Calculated properties

Crystal	Space group	measured	Theory	Calculated VBM–CBM gap [eV]
ZrAuTl	F-43m	-	G0W0 with spin-orbit coupling	0.37
Hf(CN2)2	Pbcn	-	r2SCAN+rVV10	3.31
AlSb	-	band gap 1.63 eV (zincblende)	DD-RSH-CAM with spin-orbit coupling	1.59
LiNbTcBi	F-43m	-	r2SCANh	0.80